First-principles data

1. Al2Ni (P-3m1): PET-OMat-S (machine-learned potential) lowest optical phonon frequency at Γ (imaginary shown as negative) 158.7 cm-1